At the r2SCAN + Boltzmann transport level, D022 Al3Nb(112) with a flat, clean surface (primitive surface cell) (remark: this method missed its lab check on pure metals) shows a diffuse scattering fraction 1 - p (0 for specular scattering) of 0.693, a (ρ_film − ρ0)·t/2 for a thick film with two identical surfaces, averaged over current directions of 110.66 μΩ cm nm, a thickness-normalized surface resistivity contribution, Δρ·t per surface, thick film, [111̄] current direction of 165.72 μΩ cm nm, a thickness-normalized surface resistivity contribution, Δρ·t per surface, thick film, [11̄0] current direction of 56.00 μΩ cm nm, a fraction of drift momentum lost in electron scattering, 1 - p, before relaxation (0 if specular) of 0.683 and a surface-scattering contribution to the resistivity–thickness product per surface, thick-film limit, for fully diffuse scattering (p = 0) of 159.58 μΩ cm nm.
According to RPBE ΔSCF on r2SCAN+rVV10 geometries, a Cl atom (in ClMo; bonded to Mo) of reacted MoCl5 (split into ClMo (on Mo) and 4 × Cl (on Mo)) on clean (110) surface of molybdenum (coverage 0.89 per nm²) (remark: its lab check passed, but had no case like this; other products may be lower; a charge-transfer final state, so the main line may lie higher) has an EB(Cl 2p3/2) (EF = 0, calibrated to one experimental line) of 197.96 eV.
At the ωB97M-V/SMD//B3LYP-D4 level, the conversion of B(OH)₂(NHBH₂) and HF to BH₂(NH₂) and BF(OH)₂ in an aqueous medium (undissociated molecules at 1 mol/L in pure water, no explicit solvent) (remark: ωB97M-V favors borates' fluorination far too much, to judge by measurements; the continuum hydrates HF too weakly) shows a Gibbs free energy of reaction at 25 °C of -60.4 kJ/mol and an electronic reaction energy of -54.2 kJ/mol.
According to r²SCAN, C on B's site next to C on B's site in BN [F-43m] (charge +1, Cs symmetry, atom: the defect's C with the shorter distance to its nearest N, with 4 N as neighbours) has an Einstein wavenumber ν̃_E in the stiffest direction with the remaining atoms held fixed of 1000 cm-1, an Einstein wavenumber along the intermediate principal axis (all other atoms fixed) of 922 cm-1 and an Einstein-oscillator wavenumber ν̃_E for one atom vibrating along its axis of smallest force constant in an otherwise rigid lattice of 895 cm-1.